First-principles data

Within r2SCAN+D3(BJ), Hf3 Pt1 S4 Te4 (#10) is found to have an electronic DOS in a window of about ±0.4 eV centered on the Fermi energy of 0.254 states/eV per atom.

Within r2SCAN, Mo-site Hf (Hf(Mo)) in Mo2 Nb1 Si6 (#21) (1 in every 8 substituted) (remark: doubtful: the average over energy may be far from the value at the Fermi level itself, and can even change the other way) is found to have an electronic DOS in a window of about ±0.4 eV centered on the Fermi energy of 0.273 states/eV per atom.

Neutral interstitial La (La(i)) in As1 Bi1 La4 Se2 (#10) (32-atom supercell) was studied in r2SCAN, where its electronic DOS in a window of about ±0.4 eV centered on the Fermi energy equals 0.471 states/eV per atom.

Neutral Al on the Ni site (Al(Ni)) (next to 8 Al) in Al5 Cu1 Ir1 Ni3 (#99) (40-atom supercell) was studied in r2SCAN, where its electronic DOS in a window of about ±0.4 eV centered on the Fermi energy equals 0.271 states/eV per atom.

A neutral Ti vacancy (13-fold site) in HfTi3N (Pmn21) (30-atom cell) was studied in HSE06, where its electronic DOS in a window of about ±0.4 eV centered on the Fermi energy equals 0.523 states/eV per atom.

Within vdW-DF2, HfRuCo2B (P2/m) is found to have an electronic DOS in a window of about ±0.4 eV centered on the Fermi energy of 0.502 states/eV per atom, a spin polarization near EF of -25.12 % and a maximum local spin moment of 0.480 μB.

Within SCAN+rVV10, Li substituting for Al in θ-Al2Cu (I4/mcm) (25% Li) is found to have an electronic DOS in a window of about ±0.4 eV centered on the Fermi energy of 0.280 states/eV per atom.

Ag6 Ni1 Pt3 Y6 (#174) was studied in PBEsol, where its electronic DOS in a window of about ±0.4 eV centered on the Fermi energy equals 0.591 states/eV per atom and its enthalpy of mixing ΔH_mix from the P-62m end members Y3Pt2Ag3 and Y3Ni2Ag3 equals 3.012 meV per atom.

CrFe5Al4 (P4/mmm) was studied in OFR2, where its electronic DOS in a window of about ±0.4 eV centered on the Fermi energy equals 1.019 states/eV per atom, its spin polarization near EF equals -21.91 % and its maximum local spin moment equals 0.776 μB.

Se-site P (P(Se)) (next to 1 Hf and 2 Ta) in Hf2 Se8 Ta1 Ti1 (#12) (1 in every 24 substituted) was studied in rVV10, where its electronic DOS in a window of about ±0.4 eV centered on the Fermi energy equals 0.371 states/eV per atom.

Al2 Mo5 Ru1 (#115) was studied in HISS, where its electronic DOS in a window of about ±0.4 eV centered on the Fermi energy equals 0.410 states/eV per atom.

A neutral vacancy on the Pt sublattice (V(Pt)) (next to 3 Mo and 9 Pt) in Mo1 Pt5 (#189) (36-atom supercell) was studied in HSE06, where its electronic DOS in a window of about ±0.4 eV centered on the Fermi energy equals 0.780 states/eV per atom.

Within PBEsol, Al2 Co5 Ga4 (#44) is found to have an electronic DOS in a window of about ±0.4 eV centered on the Fermi energy of 0.506 states/eV per atom and an enthalpy of mixing ΔH_mix from the Immm end members Co5Ga6 and Co5Al6 of -8.405 meV per atom.

Within HSE06, a neutral vacancy on the Sn sublattice (V(Sn)) in Au1 Pd2 Sn1 (#123) (32-atom supercell) is found to have an electronic DOS in a window of about ±0.4 eV centered on the Fermi energy of 0.325 states/eV per atom.

B-site N (N(B)) in B4 Mg2 Rh5 (#69) (25% N doping) was studied in rev-vdW-DF2, where its electronic DOS in a window of about ±0.4 eV centered on the Fermi energy equals 0.343 states/eV per atom.

Within LDA, Si-site Ge (Ge(Si)) (next to 2 Pd, 2 Si and 4 Ti) in Pd1 Si4 Ti2 Zr1 (#6) (12.5% Ge doping) is found to have an electronic DOS in a window of about ±0.4 eV centered on the Fermi energy of 0.522 states/eV per atom.

A neutral vacancy on the Cu sublattice (V(Cu)) (site 3 of 3) in Ca1 Cu12 (#12) (26-atom supercell) was studied in r2SCAN, where its electronic DOS in a window of about ±0.4 eV centered on the Fermi energy equals 0.309 states/eV per atom.

Au1 O2 Pd1 (#194) was studied in r2SCAN, where its electronic DOS in a window of about ±0.4 eV centered on the Fermi energy equals 0.567 states/eV per atom.

Within r2SCAN, Sc-site W (W(Sc)) in Al1 Ga1 Sc1 (#187) (1 in every 12 substituted) is found to have an electronic DOS in a window of about ±0.4 eV centered on the Fermi energy of 0.344 states/eV per atom.

Within LAK, WRu12 (Im-3) is found to have an electronic DOS in a window of about ±0.4 eV centered on the Fermi energy of 1.075 states/eV per atom.

Within r2SCAN, Sr-site Ca (Ca(Sr)) in O8 Sr6 Ta1 (#225) (1 in every 12 substituted) is found to have an electronic DOS in a window of about ±0.4 eV centered on the Fermi energy of 0.279 states/eV per atom.

Within HSE06, neutral Rh on the Ga site (Rh(Ga)) (next to 4 Ga, 8 Rh and 2 Sc) in Ga3 Rh4 Sc1 (#47) (32-atom supercell) is found to have an electronic DOS in a window of about ±0.4 eV centered on the Fermi energy of 0.283 states/eV per atom.

W-site Mo (Mo(W)) in C4 Si1 Ti2 W1 (#156) (1 in every 4 substituted) was studied in HSE06, where its electronic DOS in a window of about ±0.4 eV centered on the Fermi energy equals 0.251 states/eV per atom.

Neutral Ga on the Se site (Ga(Se)) (next to 1 Co, 1 Ga and 2 V) in Co1 Ga1 Se8 V3 (#160) (26-atom supercell) was studied in r2SCAN, where its electronic DOS in a window of about ±0.4 eV centered on the Fermi energy equals 0.288 states/eV per atom, its spin polarization near EF equals 88.24 %, its total magnetization of the cell equals 11 μB and its maximum local spin moment equals 1.859 μB.

Within r2SCAN, a neutral Au-on-Sb antisite in Au2Ga2Sb (P63/mmc) (30-atom cell) is found to have an electronic DOS in a window of about ±0.4 eV centered on the Fermi energy of 0.334 states/eV per atom.

Within HSE06, CrMoPt6 (P-6m2) is found to have an electronic DOS in a window of about ±0.4 eV centered on the Fermi energy of 0.682 states/eV per atom, a spin polarization near EF of 14.64 % and a maximum local spin moment of 3.529 μB.

Within HSE06, Ti3CuZn2 (P4/mmm) is found to have an electronic DOS in a window of about ±0.4 eV centered on the Fermi energy of 0.770 states/eV per atom.

Within r2SCAN, Sb substituting for V in V (Im-3m) (1 in 32) is found to have an electronic DOS in a window of about ±0.4 eV centered on the Fermi energy of 1.431 states/eV per atom.

A neutral Hf-on-Al antisite (site 2 of 2) in Hf12ZrAl3 (P4/mmm) (32-atom cell) was studied in PBEsol, where its electronic DOS in a window of about ±0.4 eV centered on the Fermi energy equals 1.044 states/eV per atom.

Within TM, C5 Ta2 W1 Zr2 (#12) is found to have an electronic DOS in a window of about ±0.4 eV centered on the Fermi energy of 0.280 states/eV per atom.

Ru2Al3 (I4/mmm) was studied in rVV10, where its electronic DOS in a window of about ±0.4 eV centered on the Fermi energy equals 0.342 states/eV per atom.

Within PBEsol, Ni substituting for Cu (site 1 of 4) in Mg3YCu8 (Cm) (1 in 24) is found to have an electronic DOS in a window of about ±0.4 eV centered on the Fermi energy of 0.464 states/eV per atom.